{"compound": "amorphous SiO2 (4.1 F nm⁻²)", "system": "ligand transfer F* + Ga(NMe2)3 → NMe2* + GaF(NMe2)2, which hands NMe2 to a top Si atom (originally bonded to 3 O and 1 F), 1.45 nm² surface cell", "method": "ωB97M-V//r2SCAN+rVV10", "remark": "r2SCAN+rVV10 missed its lab check on barriers; a lower path may exist; one patch of a glass that a learned potential made; other bonds change too; the saddle may be that of another motion; the surface is metastable, as it has a lower form", "overall barrier including desorption (largest rise from any state to a later one) [eV]": 1.27}
{"compound": "a bilayer of WSiGeN4 (N-Ge-N-W-N-Si-N from the bottom) on WSi2N4 in AbBcBbA CbBaBbC stacking", "system": "sites lettered from the bottom, anions in capitals, strained to a common lattice", "method": "HSE06-D3(BJ) on r2SCAN+rVV10 geometries", "remark": "not checked against measurements; sensitive to the layer spacing, which this method didn't relax", "energy of this stacking minus that of AbBcBbA BaAcAaB stacking [meV per unit cell]": 56.43}
{"compound": "unsupported 8-cation-layer HfO2 (100) slab cleaved from the tetragonal P42/nmc phase", "system": "indices based on a 3.6 × 3.6 × 5.2 Å unit cell, 2×1 in-plane supercell, no adsorbates", "method": "r2SCAN+rVV10", "remark": "not checked against measurements; it may have no barrier to the lower form; only metastable", "average Bader charge per cation in cation layer 7 from the higher-E_vac surface [e]": 2.64, "average Bader charge per cation in cation layer 8 from the higher-E_vac surface [e]": 2.61}
{"compound": "interstitial H in amorphous In-Al-Zn oxide (In:Al:Zn = 3:1:2)", "system": "154-atom sample no. 6, Fermi level at the conduction band minimum, against ½H2", "method": "DD-PBE0", "remark": "a learned potential made the glass; the activation energy is too high, to judge by measurements on In-Ga-Zn oxides", "E_f + E_m (lowest formation energy, long-range migration barrier), q = +1 [eV]": 0.53}
{"compound": "adsorbate-free W(110)", "system": "one impact of a neutral 25 eV Xe atom, incidence: normal, aim offset: 0.1 Å from the highest W, impact parameters: 0.10 Å (W, top) and 1.48 Å (W, 2.1 Å below top), slab: 0 K, depth origin: highest host atom (negative = above)", "method": "r2SCAN molecular dynamics", "remark": "one trajectory, not a mean", "potential energy change ΔV at 1.3 fs along the trajectory [eV]": -0.05, "potential energy change ΔV at 11.6 fs along the trajectory [eV]": -0.07, "potential energy change ΔV at 22.3 fs along the trajectory [eV]": -0.06, "potential energy change ΔV at 33 fs along the trajectory [eV]": 0.35, "potential energy change ΔV at 44.1 fs along the trajectory [eV]": 5.28, "potential energy change ΔV at 54.9 fs along the trajectory [eV]": 16.15}
{"compound": "reaction Ir(CH2CHCHCH2)(Cp)* → Ir(cyclo[CCHCHCHCH])(CH2CHCHCH2)* + H* on Ir(211) precovered with 7.7 NH per nm²", "system": "surface cell area 1.82 nm²", "method": "harmonic transition-state theory on r2SCAN+rVV10//rev-vdW-DF2", "remark": "the same calculation in rev-vdW-DF2 missed its lab check on clean surfaces' barriers; may be too fast, as any rise to the separated fragments isn't counted", "lg(k_fwd/s⁻¹) at 200 °C": 2.1, "lg(k_fwd/s⁻¹) at 300 °C": 3.9, "lg(k_fwd/s⁻¹) at 400 °C": 5.3}
{"compound": "amorphous 1:1:4 indium-gallium-zinc oxide", "system": "O atom (bonded to 1 In, 2 Ga and 1 Zn; 2.58 Å from the defect) at interstitial H (charge +1; as a hydroxyl; nearest metals Zn at 2.4 Å, Ga at 2.4 Å, Zn at 2.6 Å, In at 2.7 Å and Ga at 2.8 Å)", "method": "DFT (r2SCAN)", "remark": "not checked against measurements; a learned potential made the glass; includes a lasting rearrangement of the glass; without the cell's charged background, about 0.2 eV higher per unit of positive charge; with the core hole its sign may differ", "initial-state O 1s binding energy relative to the average for oxygen in the defect-free film [eV]": 0.61, "initial-state O 1s core-level binding energy shift relative to the same atom in the defect-free structure [eV]": 0.01}
{"compound": "Ru(CH2CHCHCH2)(PhEt) adsorbed on Ru(10-15) precovered with 5.9 CO per nm²", "system": "1.69 nm² cell, PhEt: ethylbenzene", "method": "rev-vdW-DF2", "remark": "this method missed its lab check on clean surfaces; an adsorbed state may be short-lived", "E_ad (negative = bound) [eV]": -4.00, "change in adsorbate binding energy from the clean surface (positive = weakened, negative = strengthened) [eV]": 0.52}
{"compound": "baddeleyite (ZrO2)", "system": "C–Y complex (CO–YZr), charge +2, spin 1/2, on the O site with 3 Zr at a mean 2.09 Å, about C1 symmetry, nucleus: Zr with 7 O at 2.10 to 2.23 Å, 2.93 Å from the atom with the most spin", "method": "DD-PBE0 on HSE06 geometries", "remark": "the isotropic part is numerically unsure by about 3 MHz; the isotropic part lacks core polarization", "⁹¹Zr isotropic hyperfine coupling constant [MHz]": -10.2}
{"compound": "Ag", "space_group": "Fm-3m", "system": "free-standing 0.71 nm thick (111) film, 3 atomic layers, with 6.9 H atoms/nm² adsorbed in an ordered layer on the top face", "method": "RPBE on rescaled r2SCAN geometries", "remark": "this method missed its lab check on elements' work functions", "electron work function W, mean of the top and bottom sides [eV]": 4.36}
{"compound": "HfZrO4", "space_group": "Pc", "system": "Al on Zr's site next to W on Hf's site, polar orthorhombic phase, Hf and Zr in alternate (001) planes, charge +2, spin 1/2, about C1 symmetry, nucleus: O with 1 Al at 1.99 Å, 1 Zr at 2.06 Å and 1 Hf at 2.16 Å, 2.35 Å from the atom with the most spin", "method": "r2SCAN on HSE06 geometries", "eQV_zz/h at the ¹⁷O nucleus [MHz]": -2.69, "Voronoi spin population of the atom [electrons]": 0.216}
{"compound": "cubic Mo", "space_group": "Im-3m", "system": "(100) cleavage with Au replacing Mo atoms at the fracture plane, Γ_Au = 2.52 nm⁻² (1 per 4 primitive 2D cells), cell charge q = 0, cleaved between atomic planes spaced by 1.58 Å", "method": "RPBE on rescaled r2SCAN geometries", "remark": "the same calculation in r2SCAN missed its lab check; may be of another magnetic state", "change in relaxed work of separation per Au atom (bulk-to-surface segregation energy, negative if embrittling) [eV]": -2.75, "relative change in relaxed W_sep vs. the pure crystal [%]": -18.3}
{"compound": "diamond-cubic Ge", "system": "interstitial vanadium, at the measured lattice, charge +1, spin 2, about Td symmetry, nucleus: V with 10 Ge at 2.57 to 2.87 Å, part of the defect and with the most spin", "method": "DD-PBE0 on HSE06 geometries", "remark": "a mean over unlike nuclei or directions", "Voronoi spin population of the atom [electrons]": 2.856}
{"compound": "Si-I", "system": "In–Pt complex (InSi–PtSi), charge 0, spin 1/2, about Cs symmetry, nucleus: Si with 4 Si at 2.34 to 2.36 Å, 6.13 Å from the atom with the most spin, mean of 2 alike", "method": "r2SCAN on HSE06 geometries", "Voronoi spin population of the atom [electrons]": 0.036}
{"compound": "gaseous Mo(NtBu)2Br2", "system": "name: dibromobis(tert-butylimido)molybdenum", "method": "G0W0@ωB97X-D3(BJ)//ωB97X-D3(BJ)", "remark": "not checked against measurements", "E_B of occupied level 19 (numbered from the HOMO, degenerate levels grouped) [eV]": 22.7, "E_B of occupied level 20 (numbered from the HOMO, degenerate levels grouped) [eV]": 23.2, "E_B of occupied level 21 (numbered from the HOMO, degenerate levels grouped) [eV]": 23.3, "E_B of occupied level 22 (numbered from the HOMO, degenerate levels grouped) [eV]": 27.1}
{"compound": "GaSb (F-43m) with Si on 1.56% of the Ga sites (2.7×10²⁰ cm⁻³)", "system": "periodic array of neutral dopants, at the undoped r2SCAN+rVV10 lattice, no spin-orbit coupling", "method": "LAK on r2SCAN geometries", "remark": "not checked against measurements", "rms electron–impurity matrix element times supercell volume at momentum transfer 0.89 Å⁻¹, 0.18 eV from the band edge [eV Å³]": 140}
{"compound": "adsorbate-free Au(111) surface", "system": "ordered monolayer of the alkyne C14H26 (R-C≡CH → RCC* + ½ H2, R = dodecyl)", "method": "BEEF-vdW on rev-vdW-DF2 geometries", "remark": "not checked against measurements; without the herringbone reconstruction; a small difference, which magnifies errors", "energy change per molecule added on taking the packing density from 3.92 to 4.58 per nm² (negative if energy is released) [eV]": -0.2, "energy change per molecule added on taking the packing density from 4.58 to 5.49 per nm² (negative if energy is released) [eV]": -0.4}
{"compound": "tetragonal Ta4N5", "space_group": "I4/m", "system": "B bound to the Ta vacancy, B coordinated by 3 N, vacancy formation energy included, referenced to α-rhombohedral B and elemental Ta", "method": "r2SCAN+rVV10 on rescaled r2SCAN geometries", "remark": "not checked against measurements", "solution energy without ZPE correction [eV]": 2.91}
{"compound": "Mg diffusing along the Σ7 (321) grain boundary with symmetric tilt about [-111] in face-centred cubic Rh", "method": "DFT (r2SCAN)", "remark": "this method missed its lab check", "segregation energy from the energetically most favorable site in bulk rhodium (negative if exothermic) [eV]": -0.18}
{"compound": "amorphous 10:1:1 indium-gallium-zinc oxide", "system": "O atom (bonded to 3 In and 1 Zn at 1.90 to 2.37 Å), quenched structure 6, no defects", "method": "DFT (r2SCAN)", "remark": "such values missed their lab check; a learned potential made the glass", "¹⁷O C_Q [MHz]": -2.13, "asymmetry parameter of the nuclear quadrupole interaction": 0.32}
{"compound": "the aqueous cleavage of the Ge-Si bond of GeH2(SiH3)-SiH3 (a cluster model of SiGe) by water", "system": "4 further explicit waters, in pure water, direct path with no adduct", "method": "LC-ωPBE-D3(BJ)/SMD//B3LYP-D4", "remark": "this method missed its lab check; a structure keeps a stray imaginary mode; ωB97M-V's barriers for Ge and SiGe are far above those from measured etch rates", "activation free energy at 25 °C (largest rise from the reactants or any earlier minimum) [kJ/mol]": 209.0, "log10(k_Eyring/s⁻¹) per bond at 25 °C in pure water": -23.8}
{"compound": "O vacancy near the interface of HfO2/SiO2 on Si(001) (model 2)", "system": "amorphous SiO2 at its second interface with HfO2 (interface 3), 1.6 Å into the SiO2, site with 1 bonds to Hf and 2 to Si", "method": "DFT (r2SCAN)", "remark": "one site in one model; one charge is only metastable; the defect moves or rebonds away from this site; not converged with the cell's size; the same calculation in HSE06 missed its lab check", "(+2/+1) charge transition level above the Si VBM [eV]": 0.85, "(+2/0) charge transition level above the Si VBM [eV]": -0.56}
{"compound": "sublimation In2(mmp)2(Me)4(s) → In2(mmp)2(Me)4(g)", "system": "molecular solid, space group: P21/c, formula units per primitive cell: 2", "method": "rev-vdW-DF2", "remark": "this method missed its lab check on differences between like compounds; probably too high, as the crystal has no thermal expansion or disorder", "entropy of sublimation at 298 K and 1 bar [J/(mol K)]": 242}
{"compound": "bare NiSi(010), in the setting Pnma, whose b is the shortest axis", "system": "C atom (in C3H10NSi; bonded to 3 H and Si; one of 3 alike) of reacted SiMe3(NHSiMe3) (split into C3H9Si (on Si) and C3H10NSi (on Si)), coverage 0.44 per nm²", "method": "PBEsol ΔSCF on r2SCAN+rVV10 geometries", "remark": "its lab check passed, but had no case like this; the thin slab distorts; the surface is metastable, as it has a lower form; other products may be lower; a charge-transfer final state, so the main line may lie higher", "C 1s binding energy (referenced to the Fermi level, calibrated to one measured line) [eV]": 284.34}
{"compound": "clean InP(001)-2×4 with mixed dimers", "system": "reaction H2Se(g) → SeH* + H* (dissociative adsorption; SeH goes to the In atom and H to the P atom) at the two atoms of one dimer (bare In and bare P), 2.77 nm² cell", "method": "transition-state theory on RPBE//r2SCAN+rVV10", "remark": "r2SCAN+rVV10 missed its lab check on barriers", "base-10 logarithm of the forward reaction rate (s⁻¹ per vacant site) for the gaseous reactant at 1 Torr and 400 °C": 2.2, "base-10 logarithm of the forward reaction rate (s⁻¹ per vacant site) for the gaseous reactant at 1 Torr and 550 °C": 2.2, "base-10 logarithm of the forward reaction rate (s⁻¹ per vacant site) for the gaseous reactant at 1 Torr and 700 °C": 2.2}
{"compound": "aqueous Ge–O cleavage reaction between F⁻ and Ge(OH)3-OSiH3 (a molecular model of the oxide of SiGe)", "system": "explicit solvation by 4 further H2O, 1 mol dm⁻³ etchant, by an associative mechanism", "method": "LC-ωPBE-D3(BJ)/SMD//B3LYP-D4", "remark": "this method missed its lab check", "Gibbs free energy of the reactant complex relative to the separated reactants at 25 °C [kJ/mol]": 12.2, "ΔG‡(TS1) vs. separated reactants (Ge–F formation, 25 °C) [kJ/mol]": 31.5, "Gibbs free energy of the intermediate (adduct) relative to the separated reactants at 25 °C [kJ/mol]": 6.7, "ΔG_TS2 relative to the free reactants (Ge-O breaking, T = 25 °C) [kJ/mol]": 61.6, "free energy of the product complex with respect to the isolated reactants at 25 °C [kJ/mol]": 15.8}
{"compound": "splitting of surface-bound SiI2N(CH3)2 into surface-bound SiIN(CH3)2 and one iodine adatom on the molybdenum/silicon-terminated (110) face of tetragonal MoSi2", "method": "harmonic transition-state theory on rev-vdW-DF2", "remark": "this method missed its lab check on barriers; an adsorbate has partly split; no saddle was found on the path", "lg(k_fwd/s⁻¹) at 200 °C": 12.5, "lg(k_fwd/s⁻¹) at 300 °C": 12.6, "lg(k_fwd/s⁻¹) at 400 °C": 12.5, "log10 of the backward rate constant in site⁻¹ s⁻¹ at 300 °C and unit coverages": 13.1}
{"compound": "reaction H2O* + O* → 2 OH* on Si-terminated TaSi2(10-12) precovered with 11.8 O per nm²", "system": "surface cell area 1.53 nm²", "method": "RPBE//rev-vdW-DF2", "remark": "the layer has a lower arrangement that the search missed; the surface itself rearranges; the layer rearranges into a lower form than its reference; the barrier may be too low, as DFT didn't follow the whole path", "ΔΔE_TS (covered − clean, each vs. gas phase) [eV]": -0.45}
{"compound": "β-Si3N4", "system": "Hf–Hf complex (HfSi–HfSi), defect charge of 0", "method": "DFT (r2SCAN)", "remark": "such values missed their lab check", "initial-state N 1s core-level shift ΔE_B with respect to the perfect crystal for the atom at 3.2 Å from the defect centre [eV]": -0.84, "initial-state N 1s core-level shift ΔE_B with respect to the perfect crystal for the atom at 3.3 Å from the defect centre [eV]": -0.54, "initial-state Si 2p core-level shift ΔE_B with respect to the perfect crystal for the atom at 3.8 Å from the defect centre [eV]": -0.05, "initial-state Si 2p core-level shift ΔE_B with respect to the perfect crystal for the atom at 3.9 Å from the defect centre [eV]": -0.25, "Si 2p binding energy shift from the defect-free crystal in the initial-state approximation, for one atom 4.1 Å from the defect centre (lower value of 2 site types at this distance) [eV]": -0.22, "initial-state chemical shift of the silicon 2p binding energy, referenced to the perfect lattice, for the atom with the higher value of 2 distinct kinds lying 4.1 Å from the centre of the defect [eV]": 0.01}
{"compound": "amorphous Al2O3 with 7.2 OH per nm²", "system": "O atom (bonded to C and Hf; one of 3 alike) of intact adsorbed Hf(OEt)4, coverage 0.45 per nm²", "method": "HSE06 ΔSCF on r2SCAN+rVV10 geometries", "remark": "not checked against measurements; one small patch, and a learned potential made the glass; the surface is metastable, as it has a lower form; a bond of the surface opens", "core-level O 1s binding-energy shift (relative to O bonded to C and Hf in gaseous Hf(OEt)4, a mean over 4 such atoms) [eV]": -1.26}
{"compound": "hydroxyl-terminated MgO(111) with 13.1 bridging OH groups per square nanometer", "system": "F atom (in F5W; bonded to W; accepting 2 H bonds from O; one of 5 alike) of reacted WF6 (split into F5OW (with O from the slab, with no bond to the surface) and F (on Mg)), surface coverage 1.09 nm⁻²", "method": "r2SCAN ΔSCF on r2SCAN+rVV10 geometries", "remark": "not checked against measurements; other products may be lower", "E_B(F 1s) − E_B(F 1s, F bonded to W in WF6 gas) [eV]": -5.46, "initial-state term of ΔE_B(F 1s) relative to F attached to W in WF6 gas [eV]": -4.58, "final-state relaxation contribution to the F 1s chemical shift from fluorine bonded to tungsten in the free WF6 molecule [eV]": -0.88}
{"compound": "the first intermediate in the aqueous cleavage of the Si-Sb bond of SiF3-SbH2 (a cluster model of antimony-doped silicon) by F⁻", "system": "3 further explicit waters, etchant at 1 mol/L, associative path; at this point: adduct", "method": "ωB97M-V/SMD//B3LYP-D4", "Wiberg bond index of the Si–Sb bond to the leaving group": 0.91, "IAO atomic charge at the Si centre [e]": 1.67, "IAO-derived partial atomic charge on the Sb being displaced [e]": 0.09}